Simulation summary

r²SCAN ΔSCF on r²SCAN+rVV10 geometries predicts that an O atom (bonded to H and C, and to Si of the surface; donating an H bond to F) of intact adsorbed MeOH on α-quartz SiO2(0001) with 9.7 F per nm² (adsorbed at an areal density of 0.70/nm²) (remark: its lab check passed, but had no case like this) has a core-level O 1s binding energy (from the vacuum level of the adsorbate-free surface, calibrated to one measured line) of 540.25 eV, a core-level O 1s binding-energy shift (relative to the substrate's own line) of 1.25 eV, an initial-state part of the O 1s shift (relative to the substrate's own line) of 0.58 eV and a final-state (screening) part of the O 1s shift (relative to the substrate's own line) of 0.67 eV.
optB88-vdW on rev-vdW-DF2 geometries predicts that an ordered monolayer of the carboxylic acid C13H23F3O2 (R-COOH → RCOO* + ½ H2, R = 12,12,12-trifluorododecyl) on adsorbate-free Pt(111) surface (surface density 4.28 molecules per nm², 2 in each cell) (remark: not checked against measurements; noisy by about 0.05 eV) has a work function of the uncoated surface of 6.00 eV.
PBEsol on HSE06 geometries predicts that H in an interstitial position adjacent to an O atom occupying a P lattice site in zinc blende gallium(III) phosphide in #216 (q = +1, S = 1/2, approximate Cs symmetry) (remark: this charge is never the stable one) has a net spin on all the Ga atoms of 0.44 electrons, a net spin on all the H atoms of 0.22 electrons, a net spin on all the O atoms of 0.06 electrons and a net spin on all the P atoms of 0.28 electrons.
HSE06 gives the O vacancy adjacent to an Al atom occupying a Si lattice site in ZrSiO4 (zirconium orthosilicate) in #141 (charge 0, spin 1/2, about Cs symmetry, nucleus: Zr with 7 O at 2.09 to 2.23 Å, 3.07 Å from the atom with the most spin) a net f spin on the atom (in its PAW sphere) of 0.001 electrons.
r2SCAN gives the In vacancy adjacent to a Mo atom occupying an In lattice site in bixbyite indium sesquioxide (charge 0, on the In site with 6 O at 2.18 Å and the In site with 6 O at 2.13 to 2.23 Å, atom: In with 6 O at 2.09 to 2.62 Å, 3.4 Å from the defect) a Bader charge of In (ground state) of 1.92 e and a change in the Bader charge of In (from the perfect crystal) of -0.01 e.
PBEsol on rescaled r²SCAN geometries gives a freestanding 2.95-nm-thick (001)-oriented thin film of NbAs (niobium monoarsenide) in #109 (non-symmetric slab, 20 layers of atoms, niobium-terminated upper face decorated with ordered nitrogen adatoms at an areal density of 8.3 nm⁻²) (remark: not checked against measurements) an adsorption energy per N atom (against ½ N2, negative if bound, without zero-point energy) of -0.85 eV.
r2SCAN gives a Ga atom (bonded to 4 O; 3.18 Å from the defect) at an O vacancy holding one H (charge -1; as H on metal; the missing O was bonded to 2 Ga and 1 Zn; nearest metals Ga at 1.4 Å, Ga at 2.0 Å, Zn at 2.0 Å, Ga at 3.3 Å and Ga at 3.5 Å) in amorphous Ga-Zn oxide (Ga:Zn = 1:1) (remark: not checked against measurements; a learned potential made the glass; metals trap two of the electrons; includes a lasting rearrangement of the glass; without the cell's charged background, about 0.2 eV higher per unit of positive charge; with the core hole its sign may differ) an initial-state Ga 1s binding-energy shift (relative to its element's mean in the defect-free film) of 0.10 eV and an initial-state Ga 1s binding-energy shift (relative to the same atom without the defect) of 0.11 eV.
r²SCAN+rVV10//rev-vdW-DF2 predicts that the reaction Cu(P(CH3)3)(acac)* → Cu(CH3C(O)CHC(CH2)O)(P(CH3)3)* + H* on Al-terminated θ-CuAl2(001) precovered with 16.4 H per nm² (1.83 nm² cell, acac: acetylacetonate) (remark: the same calculation in rev-vdW-DF2 missed its lab check on clean surfaces' barriers; the surface itself rearranges; the layer rearranges into a higher form than its reference, and a lower one may exist; may include a further rebuilding of the surface; a lower path, on which other bonds change too, may exist) has an energy of the transition state relative to the gas-phase reactant of -0.75 eV.
r²SCAN on HSE06 geometries gives a Zr atom occupying an Al lattice site adjacent to a B atom occupying an Al lattice site in wurtzite aluminium nitride in #186 (charge 0, spin 1/2, about C1 symmetry, nucleus: Al with 4 N at 1.89 to 1.91 Å, 5.31 Å from the atom with the most spin) (remark: the sign means little, as η is near 1) a quadrupole coupling eQVzz/h of ²⁷Al of -1.26 MHz.
harmonic transition-state theory on r²SCAN+rVV10//rev-vdW-DF2 predicts that SiCl4* → SiCl3* + Cl* on Ni(111) (remark: the same calculation in rev-vdW-DF2 missed its lab check on barriers) has a log10 of the forward rate constant in s⁻¹ (200 °C) of 9.1, a log10 of the forward rate constant in s⁻¹ (300 °C) of 9.6, a log10 of the forward rate constant in s⁻¹ (400 °C) of 10.1, a log10 of the backward rate constant in s⁻¹ (300 °C, per site at unit coverages) of -7.0 and a log10 of the reaction probability per collision from the gas (300 °C) of -1.4.
rev-vdW-DF2 gives the reaction MoO2Br2* + H* → MoO2Br* + HBr* on Mo(321) precovered with 10.8 H per nm² (1.11 nm² cell) (remark: this method missed its lab check on clean surfaces' barriers; it may split as it lands; a ligand has nearly left the adsorbed molecule; the layer rearranges into a higher form than its reference, and a lower one may exist; close to its periodic image, so may depend on the cell's size; the path's real top is probably higher; only an estimate, as no saddle converged) an activation barrier from the separately adsorbed reactants of 2.03 eV.
HSE06 on r²SCAN geometries predicts that an O atom (bonded to 3 In and 1 Zn; 3.16 Å from the defect) at an O vacancy (charge +2; the missing O was bonded to 3 In and 1 Zn; nearest metals In at 2.3 Å, In at 2.5 Å, In at 2.6 Å, In at 2.8 Å and Zn at 2.9 Å) in amorphous In-Zn mixed oxide with a molar In-to-Zn ratio of 2:1 (remark: such values missed their lab check; a learned potential made the glass; includes a lasting rearrangement of the glass) has a quadrupole coupling C_Q of ¹⁷O of 2.05 MHz.
r²SCAN+rVV10 gives 2H-MoTe2 (space group P63/mmc) with Os replacing 4.17% of the Mo atoms (5.4×10²⁰ cm⁻³) (bulk layered crystal, periodic array of neutral dopants, at the undoped r2SCAN+rVV10 lattice, site symmetry mm2) (remark: not checked against measurements) a mean nearest-neighbor distance of Os of 2.677 Å, a shortest nearest-neighbor distance of Os of 2.603 Å, a longest nearest-neighbor distance of Os of 2.714 Å, a displacement of Os from the lattice site of 0.36 Å, a mean nearest-neighbor distance of the replaced atom in the undoped host of 2.722 Å and a mean linear lattice strain if the cell were freed of 0.035 %.
CCSD(T)//ωB97X-D3(BJ) predicts that SnCl4 + CH3SH → Sn(CH3S)Cl3 + HCl (gas-phase protonolysis) (remark: the same calculation in ωB97M-V missed its lab check on activation energies; its basis overbinds saddles with such heavy atoms, so the barrier is probably too low) has an activation enthalpy at 298 K (from separated reactants, singlet path) of 55.8 kJ/mol.
ωB97M-V/SMD//B3LYP-D4 gives the reaction of the silicon oxynitride model cluster Si(OSiH3)(NH2)2-NHSiH3 with aqueous H2F3⁻ to break the Si–N bond (with 3 extra explicit water molecules and 1 M etchant, via an associative route) (remark: this method missed its lab check) an electronic energy of the reactant complex relative to the separated reactants of -61.5 kJ/mol, an electronic energy of the first transition state relative to the separated reactants (Si-F forms) of -58.2 kJ/mol, an electronic energy of the first intermediate relative to the separated reactants (adduct) of -124.2 kJ/mol, an electronic energy of the second transition state relative to the separated reactants (H transfer) of -112.1 kJ/mol, an electronic energy of the second intermediate relative to the separated reactants (adduct) of -141.4 kJ/mol and an electronic energy of the third transition state relative to the separated reactants (Si-F forms) of -117.1 kJ/mol.
r²SCAN+rVV10 gives a free-standing (001) film of 6 cation layers cut from antipolar orthorhombic (Pbca) ZrO2 (indexed on a 10.1 × 5.3 × 5.1 Å cell, bare, doped with 2 Gd for Zr and 1 O vacancy per 53 Å² cell, dopants in the second cation layer) (remark: not checked against measurements) a mean effective coordination number of Gd of 7.85, a mean bond length of Gd of 2.388 Å, a mean Bader charge of Gd of 2.13 e, a shortest distance from Gd to Gd of 4.54 Å, a shortest distance from Gd to O vacancy of 2.30 Å and a mean change in the bond vectors far from the dopants of 0.03 Å.